IrPtGe2 in P21/m, (001) surface, 18.6 Å film
functional: PET-OMat-S (machine-learned potential)
surface formation energy: 1.16 J m-2

monoclinic Ge2Si5C (0 1 0) surface in Cm, No. 8, slab thickness = 7.3 Å
functional: PET-OMat-S (machine-learned potential)
surface formation energy: 0.92 J m-2

tetragonal InP (0 0 1) surface in P42/mnm, No. 136, slab thickness = 10.4 Å
functional: r²SCAN+D3(BJ)
surface formation energy: 0.83 J m-2
measured: InP (F-43m): surface energy 0.86 J/m² (single crystal, (110) face, indentation bend fracture)

orthorhombic Y7Pd2S2 (0 1 0) surface in Imm2, No. 44, slab thickness = 22.3 Å
functional: r²SCAN+SOC
remark: doubtful: it includes the strain energy of another functional's geometry
surface formation energy: 1.44 J m-2

monoclinic Ag5Cu3 (1 0 0) surface in C2/m, No. 12, slab thickness = 9.0 Å
functional: DFT (LDA)
remark: doubtful: it includes the strain energy of another functional's geometry
surface formation energy: 1.75 J m-2

rhombohedral NiAu4Sn10 (0001) surface in R-3m, No. 166, slab thickness = 19.9 Å
functional: DFT-r2SCAN
surface formation energy: 0.33 J m-2

orthorhombic Ag3PTe4 (1 0 0) surface in Pmn21, No. 31, slab thickness = 8.6 Å
functional: DFT-PBEsol
surface formation energy: 0.22 J m-2

rhombohedral MgCdTe2 (11-20) surface in R3m, No. 160, slab thickness = 6.9 Å
functional: DFT (LDA)
remark: doubtful: it includes the strain energy of another functional's geometry
surface formation energy: 0.44 J m-2

orthorhombic Ta2NbAsP2 (0 1 0) surface in Amm2, No. 38, slab thickness = 19.9 Å
functional: MACE-MPA-0 (machine-learned potential)
surface formation energy: 2.16 J m-2

cubic Zr3Sn (1 1 1) surface in Pm-3m, No. 221, slab thickness = 10.2 Å
functional: DFT-PBEsol
surface formation energy: 1.50 J m-2

rhombohedral V2Ru3Ge2 (11-20) surface in R3m, No. 160, slab thickness = 8.3 Å
functional: r²SCAN+SOC
remark: doubtful: it includes the strain energy of another functional's geometry
surface formation energy: 2.25 J m-2

tetragonal Y5GeTe4 (0 0 1) surface in I4/m, No. 87, slab thickness = 9.0 Å
functional: DFT-HSE06
remark: doubtful: it includes the strain energy of another functional's geometry
surface formation energy: 0.47 J m-2